DFT results

formula	space group	system	functional	remark	result
YScCS	P-6m2	-	PET-OMAD-S (machine-learned potential)	-	formation energy per atom -1.35 eV/atom
Mg2AgGaTe4	I-42m	+4.5% uniaxial strain along [001]	HSE06	-	computed bandgap 2.06 eV
Ba3Sr3O2Se4	C2	-	HSE12	-	computed lowest direct band-gap energy E_dir 3.389 eV
HfZrMoTe6	P3m1	-	HSE12+SOC	-	computed bandgap 0.00 eV
AgZn2BO4	I-42m	-	HSE06	-	computed bandgap 2.09 eV
WRu3Si2	P4/mmm	-	TPSS	-	formation energy per atom -0.50 eV/atom
HfBe2	P6/mmm	-	PBEsol	-	density of electronic states g(E) within roughly 0.2 eV on either side of the Fermi level 0.540 states/eV per atom; Fermi velocity averaged over the Fermi surface 4.879 10⁵ m/s; free-carrier plasma energy averaged over all directions 5.209 eV; in-plane Drude plasma frequency 4.753 eV; ħω_p,c 6.019 eV; (ρλ)_avg over directions 9.157 10⁻¹⁶ Ω m²
Cs2MoOF5	I4mm	-3.6% biaxial strain in the (001) plane, other dimensions held	PET-OMat-S+D3(BJ) (machine-learned potential)	-	minimum optical phonon frequency ω_min at the Γ point (imaginary modes negative) 63.80 cm⁻¹
WPtMo2S8	P-6m2	-	r2SCAN+D3(BJ)	without LO-TO splitting	highest Γ-point phonon frequency 465 cm⁻¹
ScMoN3	Ama2	+3% biaxial strain in the (100) plane	HSE06	-	distance from N to its farthest first-shell neighbor 1.928 Å; out-of-plane strain normal to (100) -2.213 %
AgInGeTeS3	P1	-	PBEsol	-	incompressibility 32 GPa
BeMg4Se5	I-4	on the lattice of BeCd4Se5	r2SCAN	-	minimum optical phonon frequency ω_min at the Γ point (imaginary modes negative) 96.14 cm⁻¹; average electronic part of the relative permittivity 4.504; mean long-wavelength refractive index 2.122; refractive index difference ne − no 0.002
Ga3Sb3Te4Se2	P-1	-	r2SCAN	without LO-TO splitting	highest Γ-point phonon frequency 143 cm⁻¹
ScAgGa	P-6m2	-	mBEEF	-	mean atomic volume 18.8 Å³/atom
Sn3PtS6Se2	P3m1	+2.4% uniaxial strain along [11-20], other dimensions held	rVV10	-	total energy per atom referenced to zero strain 4.816 meV atom⁻¹; tension-positive uniaxial stress 2.657 GPa
Cd2Mg2SeS3	C2	-	GLLB-SC	-	directionally averaged hole effective mass (harmonic mean) 0.601 m_e